DFT results

Within HSE06@PBE, a 2D sheet of BiSbTe3 (ε_biax = +3% in plane) is found to have an electron affinity of 4.6 eV.
Within GGA-PBE, Mg3Co11As6P [Pm] is found to have a V/N of 13 A^3/atom.